Calculated properties

Calculations on a free-standing 2D crystal of bismuth chloride (BiCl$_{3}$) (at the lattice parameters of YCl$_{3}$) with HSEsol yield an ionization energy of 8.39 eV.

Calculations on a sheet of TiZr2S6 (-1.2% uniaxial strain in its plane, at right angles to a shortest lattice vector) with r²SCAN yield an ionization energy of 6.39 eV.

Calculations on a free-standing 2D crystal of Sn$_{2}$Hf$_{2}$TeS$_{3}$Se$_{4}$ (biaxial strain ε$_{∥}$ = +2%) with PBE yield an ionization energy of 5.99 eV.

With LAK, we obtain for a free-standing 2D crystal of indium aluminum oxide (InAlO$_{3}$) (remark: doubtful) an ionization energy of 8.13 eV.

With rev-vdW-DF2, we obtain for a free-standing 2D crystal of tungsten telluride (WTe$_{2}$) an ionization energy of 4.09 eV.

Calculations on a sheet of Sb2S3 (+4.8% uniaxial strain along a shortest lattice vector) with MS2 yield an ionization energy of 5.87 eV.

With r²SCAN, we obtain for a sheet of BiAsSeTe2 (on the lattice of BiInSeTe2) (remark: doubtful) an ionization energy of 5.56 eV.

With PBE, we obtain for a free-standing 2D crystal of NbReS$_{2}$Te$_{2}$ (remark: doubtful) an ionization energy of 4.18 eV.

Calculations on a free-standing 2D crystal of PtTiS$_{2}$Se$_{2}$ with PBE yield an ionization energy of 5.28 eV.

Calculations on a sheet of CdSnO2 (on the lattice of PbSnO2) with LDA yield an ionization energy of 4.69 eV.

With LDA, we obtain for a sheet of SnPtSe4 an ionization energy of 5.63 eV.

With PBE, we obtain for a free-standing 2D crystal of Sb$_{2}$Se$_{3}$ an ionization energy of 5.21 eV.